First-principles data

Compound, Case, Functional, Remark, Result
bare W(110) slab, "reaction Ru(tmm)(CO)3 → Ru(tmm)(CO)2* + CO* (Ru(tmm)(CO)3 = tricarbonyl(trimethylenemethane)ruthenium) at a full inhibitor layer of 3-hexyne (bound by hexyne → C6H9* + ½ H2; 3.4 per nm²), 1.48 nm² cell, gas at 10 Pa", transition-state theory on optB88-vdW//r2SCAN+rVV10, not checked against measurements; a higher saddle may lie on the way; with estimated vibrations, "log10 of the net rate per site in s⁻¹, ignoring competing reactions (150 °C) -27.6; log10 of the net rate per site in s⁻¹, ignoring competing reactions (250 °C) -22.9; log10 of the net rate per site in s⁻¹, ignoring competing reactions (350 °C) -19.7"
amorphous SiO2 with 4.1 OH per nm², "reaction [C2H3O2]* + Ru(dmpd)2 → dmpd* + [C2H3O2]Ru(dmpd) (Ru(dmpd)2 = bis(2,4-dimethylpentadienyl)ruthenium) at a full inhibitor layer of acetic acid (bound by AcOH + OH* → C2H3O2* + H2O; 3.4 per nm²), less one molecule per cell,, 1.45 nm² cell, gas at 10 Pa", transition-state theory on rev-vdW-DF2//r2SCAN+rVV10, "not checked against measurements; a higher saddle may lie on the way; a lower path may exist; a spectator ligand has slipped on or left its metal; from a constrained structure, not a true saddle; one patch of a glass that a learned potential made; the slab has a lower form; with estimated vibrations", "log10 of the net rate per site in s⁻¹, ignoring competing reactions (150 °C) -42.9; log10 of the net rate per site in s⁻¹, ignoring competing reactions (250 °C) -35.0; log10 of the net rate per site in s⁻¹, ignoring competing reactions (350 °C) -29.6"
amorphous Si₃N₄ with 4.3 NH₂ and 4.3 NH per 100 Å² of surface, "reaction N-H* + HfCl4 → N-HfCl3* + HCl at a full inhibitor layer of hexafluoroacetylacetone (enol) (bound by Hhfac + NH2* → C5HO2F6* + NH3; 1.7 per nm²), less one molecule per cell,, 1.16 nm² cell, gas at 10 Pa", transition-state theory on HSE06-D3(BJ)//r2SCAN+rVV10, not checked against measurements; an unconfirmed saddle; its edge-sharing tetrahedra may be unusually reactive; one patch of a glass that a learned potential made; the slab has a lower form; with estimated vibrations, "log10 of the net rate per site in s⁻¹, ignoring competing reactions (150 °C) -2.8; log10 of the net rate per site in s⁻¹, ignoring competing reactions (250 °C) 0.4; log10 of the net rate per site in s⁻¹, ignoring competing reactions (350 °C) 2.5"
bare Ru(0001) slab, "reaction Ru(tmm)(CO)3 → C7H5O3Ru* + H* (by C-H scission; Ru(tmm)(CO)3 = tricarbonyl(trimethylenemethane)ruthenium) at a full inhibitor layer of 3-hexyne (bound by hexyne → C6H9* + ½ H2; 3.2 per nm²), 1.57 nm² cell, gas at 10 Pa", transition-state theory on rev-vdW-DF2//r2SCAN+rVV10, "not checked against measurements; assumes that the H is carried off; the inhibitors move aside, over an unknown barrier; with estimated vibrations", "log10 of the net rate per site in s⁻¹, ignoring competing reactions (150 °C) -20.9; log10 of the net rate per site in s⁻¹, ignoring competing reactions (250 °C) -17.2; log10 of the net rate per site in s⁻¹, ignoring competing reactions (350 °C) -14.6"
a-Al₂O₃ (7.2 OH/nm²), "reaction MoF6 → MoF5* + F* at a full inhibitor layer of acetic acid (bound by AcOH + OH* → C2H3O2* + H2O; 5.4 per nm²), less one molecule per cell,, 1.11 nm² cell, gas at 10 Pa", transition-state theory on optB88-vdW//r2SCAN+rVV10, "not checked against measurements; one patch of a glass that a learned potential made; other bonds change too; the product can fall back, so it assumes a further step that takes 1 s; the reference layer relaxed to a lower form; the slab has a lower form; with estimated vibrations", "log10 of the net rate per site in s⁻¹, ignoring competing reactions (250 °C) -21.4; log10 of the net rate per site in s⁻¹, ignoring competing reactions (400 °C) -19.5; log10 of the net rate per site in s⁻¹, ignoring competing reactions (550 °C) -18.2"
a-HfO₂ (6.7 OH/nm²), "reaction Hf(NMe2)4 → HfC8H24N4(H)* (in which the surface's O-H bond parts, with what it took from the surface in brackets; Hf(NMe2)4 = tetrakis(dimethylamido)hafnium) at a full inhibitor layer of trimethoxy(phenyl)silane (bound by SiPh(OMe)3 + H* → SiC8H11O2* + CH4O; 2.5 per nm²), less one molecule per cell,, 1.19 nm² cell, gas at 10 Pa", transition-state theory on r2SCAN+rVV10, "not checked against measurements; a product has no bond to the surface, and might desorb; one patch of a glass that a learned potential made; the product can fall back, so it assumes a further step that takes 1 s; the reference layer relaxed to a lower form; with estimated vibrations", "log10 of the net rate per site in s⁻¹, ignoring competing reactions (150 °C) -16.0; log10 of the net rate per site in s⁻¹, ignoring competing reactions (250 °C) -17.0; log10 of the net rate per site in s⁻¹, ignoring competing reactions (350 °C) -17.6"